First-principles data

When Ba₄NiZn (No. 123) is calculated with DFT (PBEsol), the lowest zone-centre optic mode frequency (negative when imaginary) is 23.51 cm-1. We ran DFT (r2SCAN) on GaIn4N5 (I4/m) and found that its lowest zone-centre optic mode frequency (negative when imaginary) is -175.4 cm-1. When CuAu-ordered Ga₀.₅Al₀.₅N is calculated with DFT (PBEsol), the lowest zone-centre optic mode frequency (negative when imaginary) is 251.5 cm-1, the direction-averaged lattice contribution to the thermal conductivity at 300 K is 132.3 W m⁻¹ K⁻¹, the lattice contribution to the thermal conductivity normal to the c axis at 300 K is 144.9 W m⁻¹ K⁻¹ and the directionally averaged lattice thermal conductivity at 300 K without isotope scattering is 141.0 W m⁻¹ K⁻¹. When Nb₄Mo₃Pt (No. 47) is calculated with DFT (PBEsol), the lowest zone-centre optic mode frequency (negative when imaginary) is 92.10 cm-1. We ran DFT (r2SCAN) on Zn₅S₂SeTe₂ (No. 8) (under biaxial strain of +2% in the (001) plane) and found that its lowest zone-centre optic mode frequency (negative when imaginary) is 54.56 cm-1. We ran DFT (PBEsol) on In₂Au₂Ag (No. 164) and found that its lowest zone-centre optic mode frequency (negative when imaginary) is 47.74 cm-1. We ran HISS on BaSrCuAg (No. 216) and found that its lowest zone-centre optic mode frequency (negative when imaginary) is 51.66 cm-1. We ran rVV10 on VS₂ (vanadium disulfide) (No. 166) (under biaxial strain of -0.8% in the (0001) plane) and found that its lowest zone-centre optic mode frequency (negative when imaginary) is 211.5 cm-1. When TaNi2Al (Fm-3m) (+0.5% biaxial strain in the (001) plane) is calculated with hybrid DFT (HSE06), the lowest zone-centre optic mode frequency (negative when imaginary) is 131.1 cm-1. When AgCu5 (P4/mmm) (at 10 GPa) is calculated with EAM (force field), the lowest zone-centre optic mode frequency (negative when imaginary) is 90.46 cm-1. We ran PET-OMat-S (machine-learned potential) on MnZnSi (No. 139) and found that its lowest zone-centre optic mode frequency (negative when imaginary) is 67.85 cm-1. When VGeAs (No. 107) (in the unit cell of NbGeAs) is calculated with DFT (PBEsol), the lowest zone-centre optic mode frequency (negative when imaginary) is 124.3 cm-1. When Sn6S2Se3Te (P2/m) is calculated with DFT (r2SCAN), the lowest zone-centre optic mode frequency (negative when imaginary) is -83.27 cm-1. When Kr (krypton) (No. 194) (1 GPa) is calculated with PET-OMat-S+D3(BJ) (machine-learned potential), the lowest zone-centre optic mode frequency (negative when imaginary) is 31.22 cm-1. When InAl₃N₃As (No. 156) is calculated with DFT (PBEsol), the lowest zone-centre optic mode frequency (negative when imaginary) is 72.11 cm-1. We ran DFT (PBEsol) on Cs2AsF5 (I4mm) and found that its lowest zone-centre optic mode frequency (negative when imaginary) is 47.66 cm-1, its mean electronic dielectric constant ε∞ is 2.269, its mean long-wavelength refractive index is 1.506 and its ne − no is -0.034. When CsAuSe₃ (No. 15) is calculated with DFT (r2SCAN), the lowest zone-centre optic mode frequency (negative when imaginary) is 15.51 cm-1, the mean electronic dielectric constant ε∞ is 5.953 and the mean long-wavelength refractive index is 2.440. When Ga₂Al₂AsSb₃ (No. 156) (under biaxial strain of +1% in the (112̄0) plane) is calculated with DFT (PBEsol), the lowest zone-centre optic mode frequency (negative when imaginary) is 38.48 cm-1. When ScTiZr6Cu4 (I4mm) (+2.4% biaxial strain in the (001) plane) is calculated with DFT (PBEsol), the lowest zone-centre optic mode frequency (negative when imaginary) is 68.53 cm-1. We ran DFT (r2SCAN) on MgZn₃S₂Te₂ (No. 5) (uniaxial [100] strain of +1.6%) and found that its lowest zone-centre optic mode frequency (negative when imaginary) is 69.29 cm-1. When Ga₂AlP₂As (No. 8) (+1.6% uniaxial deformation along [100], cell otherwise fixed) is calculated with DFT (PBEsol), the lowest zone-centre optic mode frequency (negative when imaginary) is 64.98 cm-1. We ran DFT (PBEsol) on AlNbO4 (P2/c) (+1% biaxial strain in the (100) plane) and found that its lowest zone-centre optic mode frequency (negative when imaginary) is 148.8 cm-1, its mean electronic dielectric constant ε∞ is 5.050 and its mean long-wavelength refractive index is 2.247. When TaHfSi₂P₂ (No. 99) is calculated with PET-OMAD-S (machine-learned potential), the lowest zone-centre optic mode frequency (negative when imaginary) is 102.4 cm-1. When WNbS₄ (No. 187) is calculated with HSE06+D3(BJ), the lowest zone-centre optic mode frequency (negative when imaginary) is 33.00 cm-1. When SnNbAsO₆ (No. 149) is calculated with MACE-MPA-0 (machine-learned potential), the lowest zone-centre optic mode frequency (negative when imaginary) is -161.7 cm-1. We ran MACE-MPA-0 (machine-learned potential) on cubic perovskite strontium metasilicate and found that its lowest zone-centre optic mode frequency (negative when imaginary) is 241.2 cm-1. We ran CHGNet 0.3.0 (machine-learned potential) on WPt₅ (No. 189) (3 GPa) and found that its lowest zone-centre optic mode frequency (negative when imaginary) is 63.12 cm-1. We ran MACE-MPA-0 (machine-learned potential) on HfVF₆ (No. 225) (in the unit cell of HfNbF₆) and found that its lowest zone-centre optic mode frequency (negative when imaginary) is 93.35 cm-1. We ran DFT (r2SCAN) on MnRu₂Bi (No. 225) (in the unit cell of MnRu₂Sb) and found that its lowest zone-centre optic mode frequency (negative when imaginary) is 190.7 cm-1. We ran HISS on TiNbVBi (No. 139) (under biaxial strain of +1% in the (100) plane) and found that its lowest zone-centre optic mode frequency (negative when imaginary) is 52.64 cm-1. We ran DFT (r2SCAN) on Ba₂SrCaS₄ (No. 10) (uniaxial [100] strain of +1.5%) and found that its lowest zone-centre optic mode frequency (negative when imaginary) is 69.17 cm-1. When Sc2ZrIn (P4/mmm) (-2% biaxial strain in the (001) plane) is calculated with hybrid DFT (HSE06), the lowest zone-centre optic mode frequency (negative when imaginary) is 109.0 cm-1.